Calculated properties

Fm-3m BaF2(110) on P-4m2 InGaSb2(100) [zincblende (110)] | r2SCAN+rVV10 | work of interfacial separation: 0.596 J m-2 | shortest interatomic distance across the interface: 1.98 Å | interface dipole potential: -1.94 eV
film of cubic GaSb(110) on cubic CsBr(110) | r2SCAN+rVV10 | work of interfacial separation: 0.240 J m-2 | shortest interatomic distance across the interface: 3.91 Å | interface dipole potential: 0.298 eV
film of cubic ZnS(100) on monoclinic BiO2(100) | r2SCAN+rVV10 | work of interfacial separation: 1.24 J m-2 | shortest interatomic distance across the interface: 1.96 Å | interface dipole potential: 1.52 eV
film of cubic BaF2(111) on ε-GaSe(0001) | r2SCAN+rVV10 | work of interfacial separation: 0.219 J m-2 | shortest interatomic distance across the interface: 3.12 Å | interface dipole potential: -0.0169 eV
P63/mmc BaAgP(10-10) on P4mm PbTiO3(100) | r2SCAN+rVV10 | work of interfacial separation: 0.604 J m-2 | shortest interatomic distance across the interface: 2.20 Å | interface dipole potential: -0.0945 eV
Pm-3m CsCl(110) on I-42d CuInSe2(110) | r2SCAN+rVV10 | work of interfacial separation: 0.340 J m-2 | shortest interatomic distance across the interface: 2.69 Å | interface dipole potential: -2.37 eV
film of cubic KTaO3(110) on cubic BaSnO3(110), coincidence cell 2 | r2SCAN+rVV10 | work of interfacial separation: 3.11 J m-2 | shortest interatomic distance across the interface: 1.98 Å | interface dipole potential: 0.335 eV
film of orthorhombic HfSi(001) on monoclinic Y2S3(10-1) | r2SCAN+rVV10 (remark: this method failed a lab check: work of separation) | work of interfacial separation: 1.09 J m-2
film of hexagonal BN(0001) on hexagonal WS2(0001) | r2SCAN+rVV10 | work of interfacial separation: 0.374 J m-2 | shortest interatomic distance across the interface: 3.18 Å | interface dipole potential: -0.171 eV
film of fcc Au(110) on cubic MgAl2O4(110) | r2SCAN+rVV10 (remark: this method failed a lab check: work of separation) | work of interfacial separation: 0.813 J m-2
film of cubic CsCl(110) on rhombohedral CsGeI3(11-20) | r2SCAN+rVV10 | work of interfacial separation: 0.138 J m-2 | shortest interatomic distance across the interface: 3.53 Å | interface dipole potential: -0.196 eV
film of fcc Pt(111) on hexagonal Ti2AlC(0001), coincidence cell 2 | r2SCAN+rVV10 | work of interfacial separation: 6.36 J m-2 | shortest interatomic distance across the interface: 2.44 Å | ΔΦ (film relative to the substrate): 1.06 eV
film of cubic Ir(111) on hexagonal InN(0001)A | r2SCAN+rVV10 (remark: this method failed a lab check: work of separation) | work of interfacial separation: 3.35 J m-2
film of cubic LiBr(100) on cubic AlP(100) | r2SCAN+rVV10 | work of interfacial separation: 0.685 J m-2 | shortest interatomic distance across the interface: 2.55 Å | interface dipole potential: -1.67 eV
NaTaO3(001) covered by Ta(110) | r2SCAN+rVV10 (remark: this method failed a lab check: a work of adhesion's change between two substrates) | work of separation (WoS): 2.08 J m-2 | work of adhesion (lesser of the work of separation and twice the metal surface energy): 2.08 J m-2 | Young–Dupré contact angle: 106 degrees
film of cubic SrF2(110) on β-YSF(10-10), coincidence cell 2 | r2SCAN+rVV10 | work of interfacial separation: 0.503 J m-2 | shortest interatomic distance across the interface: 2.33 Å | interface dipole potential: -1.19 eV